First-principles data

gas-phase dissociation disilazane → SiH3NH + SiH3; B2GP-PLYP-D3(BJ)//ωB97X-D3(BJ) (remark: not checked against measurements); bond dissociation energy at 0 K 4.63 eV
SiF2 + Br channel of gas-phase SiF2Br dissociation; CCSD(T)//ωB97X-D3(BJ) (remark: not checked against measurements); bond dissociation energy at 0 K 1.85 eV
gas-phase dissociation AlCl(OSiMe3) → AlCl + OSiMe3; ωB97M-V//ωB97X-D3(BJ) (remark: not checked against measurements); bond dissociation energy at 0 K 3.47 eV
gas-phase dissociation SnMeI2 → SnI2 + CH3; CCSD(T)//ωB97X-D3(BJ) (remark: not checked against measurements); bond dissociation energy at 0 K 1.08 eV
gas-phase dissociation IrCp → Ir + Cp; PBE0-D3(BJ)//ωB97X-D3(BJ) (remark: not checked against measurements; includes a large, rough spin-orbit shift); bond dissociation energy at 0 K 2.91 eV
gas-phase dissociation tBuF → CH3CFCH3 + CH3, parent molecule: tert-butyl fluoride; PBE0-D3(BJ)//ωB97X-D3(BJ) (remark: not checked against measurements); bond dissociation energy at 0 K 3.63 eV
gas-phase dissociation Ru(allyl)2(CO) → Ru(allyl)2 + CO; PBE0-D3(BJ)//ωB97X-D3(BJ) (remark: not checked against measurements; a ground state's spin is unsure); bond dissociation energy at 0 K 2.05 eV
dissociation of gaseous GeH(OH)3 into GeH(OH)2 and OH; PBE0-D3(BJ)//ωB97X-D3(BJ) (remark: not checked against measurements); bond dissociation energy at 0 K 4.33 eV
Nb(O)H + H channel of gas-phase Nb(O)H2 dissociation; ωB97M-V//ωB97X-D3(BJ) (remark: not checked against measurements); bond dissociation energy at 0 K 2.91 eV
gas-phase dissociation Si(vinyl)Cl → Si(vinyl) + Cl; PBE0-D3(BJ)//ωB97X-D3(BJ) (remark: not checked against measurements); bond dissociation energy at 0 K 4.46 eV
the gas-phase dissociation SFBr → SBr + F; ωB97M-V//ωB97X-D3(BJ) (remark: not checked against measurements); bond dissociation energy at 0 K 3.50 eV
gas-phase dissociation AlMe2(NSi2H6) → AlMe(NSi2H6) + CH3; CCSD(T)//ωB97X-D3(BJ) (remark: not checked against measurements); bond dissociation energy at 0 K 3.56 eV
gas-phase dissociation PdCp(NH2) → Pd(NH2) + Cp; r2SCAN-D4//ωB97X-D3(BJ) (remark: not checked against measurements); bond dissociation energy at 0 K 2.43 eV
the gas-phase dissociation CH2(SiCl3)2 → SiCl3CH2 + SiCl3, parent molecule: bis(trichlorosilyl)methane; CCSD(T)//ωB97X-D3(BJ) (remark: not checked against measurements); bond dissociation energy at 0 K 3.99 eV
the gas-phase dissociation CH3CHF → CH3CH + F, parent molecule: 1-fluoroethyl radical; B2GP-PLYP-D3(BJ)//ωB97X-D3(BJ) (remark: not checked against measurements; a ground state's spin is unsure); bond dissociation energy at 0 K 5.16 eV
gas-phase dissociation TaF4(OtBu) → TaF4 + OtBu; r2SCAN-D4//ωB97X-D3(BJ) (remark: not checked against measurements); bond dissociation energy at 0 K 4.71 eV